Q: What does r2SCAN0 give for Pd (palladium)?
A: The spin magnetic moment of Pd is 0.51 μB.